Calculated properties

According to DD-PBE0 on HSE06 geometries, the Ge-vacancy pair (Ge_Si–V_O) in α-quartz silicon dioxide (charge -1, spin 1/2, about C1 symmetry, nucleus: O with 2 Si at 1.60 to 1.64 Å, 3.71 Å from the atom with the most spin) (remark: a lower, rearranged state exists) has a Fermi contact hyperfine coupling a_iso of ¹⁷O of -64.7 MHz, an A_dip(¹⁷O) (A∥ = A_iso + 2A_dip) of -9.43 MHz, an eQV_zz/h at the ¹⁷O nucleus of -4.81 MHz and a local spin population from Voronoi analysis of 0.061 electrons.

According to CCSD(T)//ωB97X-D3(BJ), Cl atom loss from gaseous LaCl₂I to form LaClI (remark: not checked against measurements) has a bond dissociation energy at 0 K of 5.27 eV.